Computed values

near-interface Fe_Ga in an a-Al2O3/a-InGa3Zn2O8 stack, 0.4 Å into the amorphous InGa3Zn2O8 from interface 1, at a site bonded to 4 O; HSE06 (remark: one site in one model; includes a wider rearrangement of the stack; not converged with the cell's size; an unsure charge correction); E − EV of amorphous InGa3Zn2O8 for the vertical +2 → +1 transition 2.46 eV; relaxation energy after the vertical transition from charge +2 to +1 1.40 eV; E − EV of amorphous InGa3Zn2O8 for the vertical +1 → +2 transition 0.14 eV; relaxation energy after the vertical transition from charge +1 to +2 0.92 eV; mass-weighted displacement ΔQ between charge states +2 and +1 2.6 amu^½ Å
near-interface In_Hf in an a-HfO2/a-InGa3Zn2O8 stack, 5.7 Å into the amorphous HfO2 from interface 1, at a site bonded to 7 O; HSE06 (remark: one site in one model; a metastable level; this method missed its lab check; includes rebonding); E − EV of amorphous InGa3Zn2O8 for the vertical 0 → -1 transition 2.92 eV; relaxation energy after the vertical transition from charge 0 to -1 1.70 eV; mass-weighted displacement ΔQ between charge states 0 and -1 10.6 amu^½ Å